Simulation summary

Si(111):H (one H per top Si atom) after exchange of 7.8 H per nm² for F, one impact of a neutral 50 eV Ar atom, incidence normal to the surface, impact site 0.1 Å from the uppermost Si atom, passing 0.10 Å from F sitting 1.6 Å above the top and 0.10 Å from Si sitting at the top, target at 0 K, depths relative to the host's topmost atom, positive down by r2SCAN molecular dynamics (remark: one trajectory, not a mean) -> kinetic energy (KE) of the substrate atoms at a simulation time of 44.5 fs 39.37 eV, kinetic energy (KE) of the substrate atoms at a simulation time of 69.6 fs 22.95 eV, kinetic energy (KE) of the substrate atoms at a simulation time of 99.3 fs 11.65 eV, kinetic energy (KE) of the substrate atoms at a simulation time of 136.9 fs 8.87 eV, kinetic energy (KE) of the substrate atoms at a simulation time of 206.4 fs 6.57 eV, kinetic energy (KE) of the substrate atoms at a simulation time of 241 fs 7.26 eV